Crystal; Space group; System; Theory; Remark; Surface energy γ [J m-2]; lab value
BaSrBi; Imm2; (100)-oriented surface, 5.1-Å-thick slab; PET-MAD-S 1.6+D3(BJ) (machine-learned potential); -; 0.41; -
YIn2N3; Immm; (001)-oriented surface, 10.0-Å-thick slab; PBEsol; doubtful: it includes the strain energy of another functional's geometry; 2.15; -
ScGaO3; R-3; (11-20)-oriented surface, 5.2-Å-thick slab; PBE; -; 1.22; -
CdZnTe2; P3m1; (11-20)-oriented surface, 6.6-Å-thick slab; r²SCAN; -; 0.25; -
wurtzite AlSb; P63mc; (10-10) surface, 7.5 Å film; PET-OMat-S (machine-learned potential); -; 0.48; -
rock-salt CaSe; Fm-3m; (001) surface, 5.9 Å film; PET-MAD-S 1.6 (machine-learned potential); -; 0.44; -
MgCd3O4; Amm2; (010)-oriented surface, 13.0-Å-thick slab; r2SCAN+D3(BJ); doubtful: it includes the strain energy of another functional's geometry; 1.00; -
Zn5SeTe4; R3m; (11-20)-oriented surface, 6.4-Å-thick slab; PBEsol; -; 0.35; -
wurtzite ZnO; -; (10-10)-oriented surface, 11.4-Å-thick slab; PBE; -; 0.85; -
WMo5; P2/m; (100)-oriented surface, 5.4-Å-thick slab; EAM (force field); -; 2.82; -
MoGeSi; I4mm; (100) surface, 11.5 Å film; MACE-MPA-0 (machine-learned potential); -; 2.09; -
Co2NiSi6; I4/mmm; (100)-oriented surface, 7.5-Å-thick slab; LDA; doubtful: it includes the strain energy of another functional's geometry; 2.02; -
Nb2CO; P-6m2; (11-20)-oriented surface, 9.0-Å-thick slab; SevenNet-0 (machine-learned potential); -; 1.60; -
InGa2PSb2; P3m1; (11-20)-oriented surface, 6.5-Å-thick slab; PBE+D3(BJ); doubtful: it includes the strain energy of another functional's geometry; 0.60; -
hcp Cu; -; (11-20)-oriented surface, 5.1-Å-thick slab; PBE; -; 1.52; Cu (Fm-3m): mean surface energy = 1.65 J/m² (solid-vapour)
YZnPO; R-3m; (11-20)-oriented surface, 7.7-Å-thick slab; MACE-MPA-0 (machine-learned potential); -; 0.92; -
rock-salt NbC; Fm-3m; (110) surface, 12.6 Å film; WC; doubtful: it includes the strain energy of another functional's geometry; 3.37; NbC (Fm-3m): mean surface energy = 2.35 J/m²
chalcopyrite-type NaPN2; -; (110)-oriented surface, 7.0-Å-thick slab; PBEsol; -; 1.52; -
fcc ScH2; -; (110)-oriented surface, 6.7-Å-thick slab; LDA; doubtful: it includes the strain energy of another functional's geometry; 1.52; -
WMoC2; P-3m1; (10-10)-oriented surface, 10.1-Å-thick slab; PBE; -; 2.32; -
tetragonal TiH2; -; (101)-oriented surface, 12.6-Å-thick slab; PBEsol; -; 1.54; -
t-ZrO2; -; (100)-oriented surface, 9.0-Å-thick slab; revTPSS; doubtful: it includes the strain energy of another functional's geometry; 1.47; ZrO2 (tetragonal, P42/nmc): mean surface energy = 0.9 J/m² (nanostructure, surface enthalpy, nanocrystalline samples, area from XRD crystallite size, oxide melt solution calorimetry)
InAlNSb; P3m1; (11-20) surface, 5.9 Å film; r2SCAN+SOC; doubtful: it includes the strain energy of another functional's geometry; 0.41; -
B2AsSb; R3m; (11-20)-oriented surface, 5.4-Å-thick slab; MACE-MPA-0 (machine-learned potential); -; 0.64; -
Ag2Se; Cmcm; (010)-oriented surface, 7.8-Å-thick slab; PBEsol; -; 0.22; -
InVC2; R3m; (11-20)-oriented surface, 5.1-Å-thick slab; LDA; doubtful: it includes the strain energy of another functional's geometry; 1.90; -
AlBNP; Cm; (010)-oriented surface, 7.7-Å-thick slab; PBE; doubtful: it includes the strain energy of another functional's geometry; 0.56; -
Ni2B; I4/mcm; (100)-oriented surface, 5.0-Å-thick slab; PBE; -; 2.52; -
AlH3; Pnnm; (010)-oriented surface, 11.0-Å-thick slab; PBEsol+D3(BJ); -; 0.66; -
B1 AlN; -; (110)-oriented surface, 22.9-Å-thick slab; LDA; doubtful: it includes the strain energy of another functional's geometry; 3.80; -
SrAgNiAs2; I-4m2; (100)-oriented surface, 8.5-Å-thick slab; PBE; doubtful: it includes the strain energy of another functional's geometry; 0.59; -
C40 NbSi2; -; (0001)-oriented surface, 6.6-Å-thick slab; PBEsol; -; 2.51; -